Calculated properties

Q: What does phonons alone in r2SCAN, at 300 K give for PdAcGe$_{3}$ (I4mm)?
A: The mean free path of electrons at 300 K in r2SCAN is 12.5 nm.

Q: What does r2SCAN+rVV10 give for SnIn$_{4}$ (I4/m)?
A: The volume is 26.0 Å³/atom.

Task: estimate the Boltzmann equation in r2SCAN result for PtRb$_{2}$C$_{2}$ (P4$_{1}$22) (temperature: 300).
Answer: mean lattice thermal conductivity at 300 K by the Boltzmann equation in r2SCAN 4.37 W/(m K), lattice thermal conductivity in its worst direction at 300 K by the Boltzmann equation in r2SCAN 0.74 W/(m K), ratio of the best direction's lattice thermal conductivity to the worst's at 300 K by the Boltzmann equation in r2SCAN 8.35 and mean width of the phonons, as a share of their frequency, in r2SCAN at 300 K 2.8 %

Task: estimate the r2SCAN result for ZnHg$_{2}$Te$_{3}$ (Cmc2$_{1}$).
Answer: net moment 0.00 μB/atom

Q: What does r2SCAN give for Cu$_{6}$NaKS$_{4}$(0001) surface (R$\bar{3}$m) (remark: may be polar)?
A: The surface energy is 0.63 J/m2.

Task: estimate the r2SCAN result for LiC$_{6}$ (P$\bar{6}$m2).
Answer: volume 8.0 Å³/atom

Q: What does HSE06, of the electrons alone, at long wavelengths give for TaTiAuBaO$_{6}$ (F$\bar{4}$3m)?
A: The birefringence is 0.000 and the refractive index is 2.415.

Q: What does HSE06 give for CsSbTeO$_{6}$ (Imma)?
A: The calculated band gap is 2.62 eV.

Q: What does r2SCAN give for WTa$_{2}$Mg$_{4}$O$_{12}$ (R$\bar{3}$)?
A: The density is 6.88 g/cm³, the energy above competing phases is 44 meV/atom and the cohesive energy is 6.32 eV/atom.

Q: What does PBEsol give for TaHf$_{2}$N$_{2}$ (R3m)?
A: The energy of formation is -1.45 eV/atom.

Task: estimate the r2SCAN result for CaAg5 (P6/mmm).
Answer: net moment 0.00 μB/atom

Task: estimate the r2SCAN+rVV10, from the Fermi surface result for Au2PbP2 (Cmcm).
Answer: mean plasma frequency 5.19 eV

Task: estimate the r2SCAN result for Ta7W (Pm-3).
Answer: energy of formation 0.02 eV/atom

Task: estimate the r2SCAN result for GaMnCsF$_{7}$(100) surface (C2) (remark: perhaps lowered by a distortion).
Answer: surface energy 0.49 J/m2

Q: What does r2SCAN give for Ni$_{3}$H$_{2}$Se (P4/nmm)?
A: The logarithmic mean energy of the phonons that couple in r2SCAN is 23.4 meV, the London penetration depth without defects in r2SCAN is 65 nm, the coherence length without defects in r2SCAN is 328 nm and the product of λ and the phonons' mean square energy in r2SCAN is 967 meV².

Task: estimate the phonons alone in r2SCAN, at 300 K result for CuBe7B2 (P4mm) (spin-orbit: if heavy).
Answer: phonon-limited resistivity at 300 K 8.37 μΩ cm and mean free path of electrons at 300 K in r2SCAN, with any correction for spin-orbit coupling 21.3 nm